DFT results

| crystal | symmetry | case | theory | result |
|---|---|---|---|---|
| orthorhombic Al6Mn | - | (110)-oriented surface, top layer Al, then 2 Al | r2SCAN meta-GGA | outer atoms move out from slab middle (Al) -0.08 Å |
| Sn2Ti3O10 | #35 | (010)-oriented surface, top layer 5 O, then Ti6Sn4O10 | r2SCAN meta-GGA | outer atoms move out from slab middle (O) 0.02 Å |
| Cs2RbFe(CN)6 | P21/c | (001) surface, ending in N (out of CsN) over Cs (out of CsN) and C | r2SCAN meta-GGA | outer atoms move out from slab middle (N) 0.01 Å |
| Al2Co3Si3 | #2 | (10-1)-oriented surface, top layer CoAl, then Si | r2SCAN meta-GGA | outer atoms move out from slab middle (Al) -0.11 Å; outer atoms move out from slab middle (Co) -0.59 Å |
| cubic SiAs2 | - | (110)-oriented surface, top layer As, then Si2As2 | r2SCAN meta-GGA | outer atoms move out from slab middle (As) 0.08 Å |
| TeF4 | #19 | (100)-oriented surface, top layer F, then F and TeF | r2SCAN+rVV10 | outer atoms move out from slab middle (F) 0.08 Å |
| NiAs-type TiAs | - | (10-11)-oriented surface, top layer a half layer of Ti, then As | r2SCAN meta-GGA | outer atoms move out from slab middle (Ti) -0.49 Å |
| beta-Cu2P2O7 | #12 | (110)-oriented surface, top layer O, then O and Cu | r2SCAN meta-GGA | outer atoms move out from slab middle (O) -0.01 Å |